Formula  Space group  Case  Method  Result  measured
BaFe4O7  P312  -  r2SCAN+U  density 4.91 g/cm³; energy above competing phases 8 meV/atom  -
Co$_{2}$PtS$_{3}$  P-4m2, #115  -  r2SCAN+rVV10  density 6.37 g/cm³; energy above competing phases 29 meV/atom; cohesive energy 4.70 eV/atom  -
ScRe  Pm-3m, #221  -  r2SCAN  density 11.28 g/cm³; energy above competing phases 516 meV/atom; cohesive energy 5.55 eV/atom; states at Fermi level 1.50 per eV per atom  -
Li$_{4}$MoTc$_{2}$O$_{12}$  Pnma, #62  -  r2SCAN  density 3.66 g/cm³; energy above competing phases 11 meV/atom; cohesive energy 5.06 eV/atom  -
Rb$_{2}$BeF$_{4}$  Pnma, #62  -  r2SCAN  density 3.73 g/cm³; energy above competing phases -37 meV/atom; cohesive energy 4.57 eV/atom  -
Cs$_{3}$As$_{5}$O$_{9}$  P31m, #157  -  r2SCAN  density 3.95 g/cm³; energy above competing phases -25 meV/atom; cohesive energy 4.01 eV/atom  -
NbRhSn  F-43m, #216  -  r2SCAN  density 8.91 g/cm³; energy above competing phases -171 meV/atom; cohesive energy 5.62 eV/atom  density = 9.06 g/cm³ (AgAsMg type, powder, X-ray density)
Fe$_{4}$B$_{6}$O$_{13}$  P1, #1  -  r2SCAN+U  density 3.40 g/cm³; energy above competing phases 90 meV/atom  -
CuCr$_{5}$S$_{8}$  Cm, #8  -  r2SCAN  density 4.06 g/cm³; energy above competing phases 21 meV/atom; cohesive energy 4.16 eV/atom  -
BaAcMgTaO$_{6}$  I-4, #82  -  r2SCAN  density 8.25 g/cm³; energy above competing phases -19 meV/atom; cohesive energy 6.62 eV/atom  -
Na3SbS4  I-42m  -  PBE  density 2.24 g/cm³; cohesive energy 3.03 eV/atom  -
ZnMn$_{2}$O$_{3}$  P3m1, #156  -  r2SCAN  density 4.94 g/cm³; energy above competing phases 8 meV/atom; cohesive energy 4.55 eV/atom  -
KNa$_{2}$Au$_{3}$Te$_{3}$  R-3c, #167  -  r2SCAN+rVV10  density 7.12 g/cm³; energy above competing phases 25 meV/atom; cohesive energy 3.07 eV/atom; states at Fermi level 0.02 per eV per atom  -
TiW3Ni2B4  Pmm2  -  r2SCAN  density 12.35 g/cm³; energy above competing phases 11 meV/atom; cohesive energy 6.84 eV/atom; states at Fermi level 0.31 per eV per atom  -
Mn$_{2}$GeO$_{4}$  Fd-3m, #227  -  PBE  density 5.14 g/cm³; cohesive energy 4.89 eV/atom  Mn2GeO4 (δ, Sr2PbO4 type, Pbam): density = 5.68 g/cm³ (X-ray density)
PaSiN3  R-3c  -  r2SCAN  density 9.90 g/cm³; energy above competing phases 281 meV/atom; cohesive energy 6.42 eV/atom  -
LiOsB  Pnma, #62  spin-unpolarized  r2SCAN  density 10.50 g/cm³; cohesive energy 5.38 eV/atom; states at Fermi level 0.34 per eV per atom  -
Be(BF$_{4}$)F  P-62c, #190  -  r2SCAN  density 1.52 g/cm³; cohesive energy 5.24 eV/atom  -
tetragonal Na$_{2}$ZnSnS$_{4}$  -  -  r2SCAN  density 3.03 g/cm³; energy above competing phases 28 meV/atom; cohesive energy 3.33 eV/atom  -
Ti$_{6}$InBi  Pm-3, #200  -  PBE  density 6.87 g/cm³; energy above competing phases 3 meV/atom; cohesive energy 4.69 eV/atom; states at Fermi level 1.59 per eV per atom  -
PmPd6Bi  Fm-3m  -  r2SCAN  density 11.77 g/cm³; energy above competing phases 29 meV/atom; states at Fermi level 0.39 per eV per atom  -
NaTiCl3  Fddd  -  r2SCAN+U+rVV10  density 2.48 g/cm³; energy above competing phases 20 meV/atom  -
Tm$_{2}$In  I4/mmm, #139  -  r2SCAN  density 9.24 g/cm³; energy above competing phases 60 meV/atom; states at Fermi level 0.84 per eV per atom  -
Ca$_{6}$PtI$_{10}$  P-3m1, #164  -  r2SCAN  density 4.15 g/cm³; energy above competing phases 51 meV/atom; cohesive energy 3.52 eV/atom  -